First-principles data

Formula & Case & Method & Shortest Re-Re distance in the cluster [Å] & Shortest adsorbate–S(surface) distance [Å] & q$_B$(cluster) [e] & net spin magnetisation of the cluster by Hirshfeld partitioning [μ_B] & Binding energy of the cluster to the surface, relative to the free cluster in the same frozen geometry (positive if bound) [eV] \\
\hline
Re_4 cluster adsorbed on a freestanding MoS$_2$ monolayer with a top-side S vacancy concentration of 1/16 & lowest heaped or upright form & r²SCAN+rVV10 & 2.28 & 2.35 & 0.95 & 0.0 & 9.10 \\